Simulation summary

When orthorhombic CoPd₅HfGe₄ [#38] is calculated with HISS (remark: doubtful: the cell and its end members may not have kept one structure), the ΔH_mix relative to Co₆HfGe₄ (P-6m2) and Pd₆HfGe₄ (P-6m2) is 31.33 meV per atom.